Simulation summary

Calculations on rhombohedral CdSn2As2 (R-3m) with DFT-LDA yield an atomic volume of 23.4 Å3/atom.